Co1 Rh5 W2 (Amm2) by r2SCAN → elastic constant (C44) 142 GPa, elastic constant (C55) 120 GPa, elastic constant (C66) 125 GPa
Ba2Au4Ge3Sb (P-4m2) by r2SCAN → resistivity times mean free path along worst axis 41.8 ×10⁻¹⁶ Ω m²
Co3 Ni2 Y1 (P6/mmm) by r2SCAN → field gradient Vzz (Y) 8.01 ×10²¹ V/m², field gradient's asymmetry (Y) 0.00, field gradient Vzz (Co) -6.40 ×10²¹ V/m², field gradient's asymmetry (Co) 0.66, quadrupole coupling size (Co) 65.0 MHz, highest NQR line (Co) 13.3 MHz
C1 Sc1 Ti2 Zn1 (P4/mmm) by r2SCAN → wavelength (dip in reflectance) 670 nm, reflectance (dip in reflectance) 48 %
Ba1 Li2 Sn1 Te4 (I-42m) by r2SCAN+rVV10 → mean Bader charge (Li) 0.89 e, mean Bader charge (Ba) 1.44 e, mean Bader charge (Sn) 0.83 e, mean Bader charge (Te) -1.01 e
RbPbPO4 (P21/m) by r2SCAN → energy of formation -2.2 eV/atom
Mn1 Ni1 Ru1 Sn1 (F-43m) by r2SCAN → interband ε2 (0.5 eV) 27, interband ε2 (0.75 eV) 13, interband ε2 (1 eV) 12, interband ε2 (1.25 eV) 16, interband ε2 (1.5 eV) 19, interband ε2 (2 eV) 18
Cs3 Nb5 O14 (P31m) by r2SCAN → nearest neighbours (Nb–O) 1.74 Å, nearest neighbours (Cs–O) 3.13 Å